Simulation summary

Compound & System & Functional & Remark & Result \\
\hline
SiO$_{2}$(101) (α-cristobalite, 4.9 single silanols/nm²) & band of the symmetric Ir-C stretch of CH bonded to two C and Ir (one mode per cell) at the reacting site after the step O-H* + Ir(MeCp)(chd) → O-Ir(chd)* + MeCpH (chd = 1,3-cyclohexadiene), 1.6 nm² surface cell & PBEsol & the product may have lower forms & ⟨d⟩ of the stretching bonds 2.097 angstrom \\
β-Si$_{3}$N$_{4}$(0001) with 6.0 NH$_{2}$/nm² and 6.0 NH/nm² & band of the N-H stretch of weakly hydrogen-bonded NH2 bonded to Si (one mode per cell) at the reacting site before the step N-HfCl2(NH2)* + NH3 → N-HfCl(NH2)2* + HCl (earlier: HfCl4 binds at N-H and loses Cl as HCl, then NH3 replaces the grafted group's Cl with NH2, releasing HCl), 1.5 nm² surface cell & r2SCAN+rVV10 & - & ⟨d⟩ of the stretching bonds 1.021 angstrom; k$_{∥}$ (Cartesian, interatomic, along the bond) 38.4 eV/Å²; hydrogen-bonded H···N separation 2.25 angstrom \\
clean Mo(110) & band of the C-H stretch of CH3 bonded to Mo and Si (the 3rd highest in wavenumber of 3 such; one mode per cell) at the reacting site before the step F* + SiMe3* → SiMe3F (earlier: SiMe3F dissociates at its bond to F), 1.1 nm² surface cell & r2SCAN+rVV10 & - & ⟨d⟩ of the stretching bonds 1.128 angstrom; k$_{∥}$ (Cartesian, interatomic, along the bond) 20.9 eV/Å² \\
bare Al(111) & band of the symmetric C-H stretch of CH3 bonded to Si (3 modes per cell) at the reacting site before the step SiMe3* → SiMe2* + Me* (earlier: SiMe3(NMe2) dissociates at its bond to NMe2), 1.1 nm² cell & r2SCAN+rVV10 & - & ⟨d⟩ of the stretching bonds 1.096 angstrom; k$_{∥}$ (Cartesian, interatomic, along the bond) 29.6 eV/Å² \\
(2×1) reconstruction of clean Si(001) & band of the O-H stretch of OH bonded to Ge (one mode per cell) at the reacting site after the step H2O(g) → OH* + H* (at neighbouring atoms of two dimers in one row (bare Ge and bare Ge)), 2.4 nm² surface cell & PBEsol & the product may have lower forms & ⟨d⟩ of the stretching bonds 0.974 angstrom \\
clean Ir(111) & band of the C-H stretch of CH2 bonded to C and Ir (mixed with the antisymmetric C-H stretch of CH3 bonded to C; the higher in wavenumber of 2 such; one mode per cell) at the reacting site after the step ZnEt* → Zn* + Et* (earlier: ZnEt2 dissociates at its bond to Et), 1.0 nm² surface cell & rev-vdW-DF2 & the product may have lower forms & ⟨d⟩ of the stretching bonds 1.105 angstrom \\
amorphous InGaZnO$_{4}$ slab bearing 6.9 OH per square nanometer of surface & band of the Al-Cl stretch of Cl bonded to Al (mixed with the Zn-O stretch of O bonded to Al and two Zn; one mode per cell) at the reacting site after the step O-H* + O-AlCl2* → (O)2AlCl* + HCl (earlier: AlCl3 monomer binds at O-H and loses Cl as HCl), 1.2 nm² surface cell & r2SCAN+rVV10 & one small patch, and a learned potential made the glass; other bonds also changed, which the equation doesn't show; the product may have lower forms & ⟨d⟩ of the stretching bonds 2.157 angstrom; k$_{∥}$ (Cartesian, interatomic, along the bond) 9.9 eV/Å² \\